Computed values

With LAK on r2SCAN geometries, we obtain for a Ga atom (bonded to 4 O; to 5 O without the defect; 2.42 Å from the defect) at an O vacancy (charge +2; the missing O was bonded to 3 Ga and 1 Zn; nearest metals Ga at 2.1 Å, Zn at 2.3 Å, Ga at 2.4 Å, Ga at 2.4 Å and Ga at 3.1 Å) in low-density amorphous structure of InGaZnO4 at 5.53 grams per cubic centimetre (remark: such values missed their lab check; a learned potential made the glass) a quadrupole coupling C_Q of ⁷¹Ga of 12.9 MHz.